Simulation summary

r²SCAN on HSE06 geometries predicts that Pt<sub>i</sub> in wurtzite gallium nitride in #186 (charge +3, spin 1/2, about C1 symmetry, nucleus: Ga with 4 N at 1.89 to 1.99 Å and 1 Ga at 2.73 Å, 3.94 Å from the atom with the most spin) (remark: this charge is never the stable one; the isotropic part lacks core polarization; in a test radical the isotropic part was over 25% off the all-electron value) has an isotropic hf interaction constant a of ⁶⁹Ga of 16.2 MHz and an anisotropic part (A∥ − a<sub>iso</sub>)/2 of the ⁶⁹Ga hyperfine interaction of 7.50 MHz.
r²SCAN on HSE06 geometries predicts that Hf on Ga's site next to a vacancy of Ga in β-Ga2O3 in C2/m (charge -1, spin 1/2, on the Ga site with 4 O at a mean 1.84 Å and the Ga site with 4 O at a mean 1.84 Å, about Cs symmetry, nucleus: Ga with 4 O at 1.83 to 1.86 Å, 4.28 Å from the atom with the most spin) (remark: this charge is never the stable one; the isotropic part lacks core polarization; in a test radical the isotropic part was over 25% off the all-electron value) has an isotropic hf interaction constant a of ⁶⁹Ga of -6.11 MHz and an anisotropic part (A∥ − a<sub>iso</sub>)/2 of the ⁶⁹Ga hyperfine interaction of 0.32 MHz.
PBEsol on HSE06 geometries gives a N<sub>As</sub>-S<sub>As</sub> pair in zincblende gallium arsenide in #216 (charge 0, spin 1/2, about Cs symmetry, nucleus: Ga with 1 S at 2.42 Å and 3 As at 2.44 to 2.45 Å, 4.46 Å from the atom with the most spin) (remark: this charge is never the stable one; probably depends on the cell's size; rough, as it's sensitive to the k-mesh; the isotropic part lacks core polarization) an isotropic hf interaction constant a of ⁶⁹Ga of 173 MHz and an anisotropic part (A∥ − a<sub>iso</sub>)/2 of the ⁶⁹Ga hyperfine interaction of 4.33 MHz.